Simulation summary

substitutional B on the Ru site in amorphous Ru$_{50}$Zr$_{50}$, mean over sites | PBEsol on r2SCAN geometries (remark: not checked against measurements; a learned potential made the glass; sites were chosen for an easy hop of the host's atom) | migration barrier into a neighboring Ru vacancy 1.16 eV
initially bare Si(111), with adatoms and rest atoms (2×2), after adsorbing 7.8 HBr per nm², removal of one surface atom as SiBr4(g), 1.53 nm² cell | HSE06//r2SCAN+rVV10 (remark: not checked against measurements; a rebuilt layer, which a real surface needn't reach; an upper bound) | energy cost of removal at the easiest site found, with any ligands abstracted from the surface 0.45 eV
aqueous-phase oxidation of the Si-Si bond of SiH$_3$-SiH$_3$ (Si cluster model) by H$_2$O$_2$, 4 further explicit waters, etchant at 1 mol/L, an alternative to the lowest path found, multistep oxidation | DLPNO-CCSD(T)/CBS//B3LYP-D4 plus ωB97M-V/SMD solvation (remark: this method missed its lab check) | Gibbs free energy barrier at 25 °C (largest rise from the reactants or any preceding minimum) 127.6 kJ/mol
TiAlN2 (I41/amd), Rh on Al's site, an ordered alloy | DFT (r2SCAN) | net Bader charge of rhodium 0.58 e | Rh magnetic moment 1.31 μ_B | relaxation volume 5.6 Å³ | shortest Rh-N interatomic distance 2.18 Å